[DFT-r2SCAN] Al1 Cu1 Mg2 Se4 (I-42m), +3% biaxial strain in the (100) plane (remark: without LO-TO splitting): top zone-centre optical mode = 347 cm-1
[rVV10] Pt1 S1 Se1 (P3m1), at 2 GPa (remark: without LO-TO splitting): top zone-centre optical mode = 306 cm-1